{"compound": "low-density a-InGaZnO₄ (ρ = 5.24 g/cm³)", "system": "O atom (bonded to 1 In, 1 Ga and 1 Zn; 3.47 Å from the defect) at interstitial H (charge -1; as H on metal; nearest metals Ga at 1.6 Å, Zn at 3.1 Å, Zn at 3.2 Å, Ga at 3.2 Å and Zn at 3.3 Å)", "method": "DFT-r2SCAN", "remark": "not checked against measurements; a learned potential made the glass; usually not the lowest form at this charge; without the cell's charged background, about 0.2 eV higher per unit of positive charge; with the core hole its sign may differ", "initial-state O 1s binding-energy shift (relative to its element's mean in the defect-free film) [eV]": -0.61, "initial-state O 1s binding-energy shift (relative to the same atom without the defect) [eV]": -0.01}